DFT results

gaseous GaMe2(nBu), name: butyldimethylgallium by PBE0-D3(BJ)//ωB97X-D3(BJ) (remark: not checked against measurements; the ion is at best metastable) → adiabatic electron affinity -0.06 eV, anion vertical detachment energy 0.70 eV
isolated N adatom on clean β-Mo₂N(001) by r²SCAN+rVV10 (remark: this method missed its lab check on barriers; the slab's magnetism may be an artefact) → minimum activation energy for surface diffusion by hopping 1.167 eV, ΔE_hop, second easiest direction 2.319 eV
F⁻ formation via the gas-phase ion-pair process SiF + e → F⁻ + Si⁺ + e by PBE0-D3(BJ)//ωB97X-D3(BJ) (remark: not checked against measurements) → Eth (thermochemical, 0 K) 10.92 eV
180° domain wall of (100) orientation in ZrO₂ in its polar orthorhombic Pca2_1 structure, with the tetragonal pattern kept and the polar layers in register, at -2% biaxial strain across the polar axis by LDA on r²SCAN+rVV10 geometries (remark: not checked against measurements) → DW energy 224.9 mJ/m², barrier for rigid one-step wall motion, O staying in its cation tetrahedron 48.5 mJ/m²
Si (Fd-3m) with Sn on 1.56% of the Si sites (7.7×10²⁰ cm⁻³), periodic array of neutral dopants, at the undoped r2SCAN lattice, no spin-orbit coupling by LAK on r²SCAN geometries (remark: not checked against measurements) → root-mean-square matrix element for electron scattering by dopants, multiplied by the cell volume, at wavevector transfer 0.58 Å⁻¹ and 0.04 eV from the band edge 9 eV Å³
the gas-phase dissociative ionization e⁻ + HOCH2CH2OH → CH2CH2OH + OH⁺ + 2 e⁻, parent molecule: ethylene glycol by B2GP-PLYP-D3(BJ)//ωB97X-D3(BJ) (remark: this method's mean absolute error is over its lab check's limit) → Eth (thermochemical, 0 K) 16.89 eV
HfHCl adsorbed on Hf/N-terminated HfN(100) by rev-vdW-DF2 (remark: this method missed its lab check) → formation energy relative to Hf(s) and HCl(g) -2.17 eV
clean Ge(001)-2x1, reaction AsH3(g) → AsH2* + H* (dissociative adsorption; AsH2 goes to the Ga atom and H to the Ge atom) at the two atoms of one dimer (bare Ge and bare Ga), 2.56 nm² cell by r²SCAN+rVV10 → zero-point energy correction to the transition-state energy relative to the separated reactants -0.05 eV, change in the product's energy relative to the separated reactants on including ZPE 0.03 eV